First-principles data

| formula | theory | remark | result |
|---|---|---|---|
| (HfO2)0.837(Nb2O5)0.087(SiO2)0.076 glass | r2SCAN+rVV10 | a learned potential made the glass | mass density 7.950 g/cm^3; elastic modulus (E) 124 GPa; ⟨CN_cation⟩ 6.15; bond length averaged over all bonds 2.066 angstrom; formation energy per atom -3.50 eV atom⁻¹ |
| amorphous Zn67Sn19Ga14 oxide | r2SCAN meta-GGA | a learned potential made the glass | εs 13.8 |
| (HfO2)0.729(La2O3)0.176(TiO2)0.094 glass | r2SCAN meta-GGA | a learned potential made the glass | εs 21.5 |
| (Al2O3)0.55(MgO)0.45 glass | r2SCAN meta-GGA | a learned potential made the glass | εs 8.80 |